Computed values

B6F2Li2O9 (Cc), F monovacancy (V_F), 4a site at (0.27, 0.36, 0.15); r²SCAN with HSE06 band edges (remark: further charges may be stable); (+/0) defect level above the top of the valence band: 5.89 eV; (+/0) defect level below the bottom of the conduction band: 2.23 eV; (0/−) defect level above the top of the valence band: 7.14 eV; (0/−) defect level below the bottom of the conduction band: 0.98 eV
Na3NdSc2Te6 (C2/m); r²SCAN+rVV10 (remark: 4f levels left out); computed E_g (direct): 1.73 eV; computed band gap including spin-orbit coupling: 0.82 eV; computed minimum vertical band gap in the presence of SOC: 1.45 eV
ZnBe2S3 (Fdd2), interstitial H; HSE06; (+/−) defect level above the top of the valence band: 2.29 eV; (+/−) defect level below the bottom of the conduction band: 1.81 eV
SiSe2 (silicon diselenide) (P2_1/c), Si-site P (P_Si), lattice site 4e (0.36, 0.2, 0.36), growth environment where the defect forms most readily; r²SCAN+rVV10 with HSE06 band edges; formation energy (charge +1, Fermi level at VBM): -0.78 eV; formation energy (charge 0, Fermi level at VBM): 0.84 eV; formation energy (charge -1, Fermi level at VBM): 2.75 eV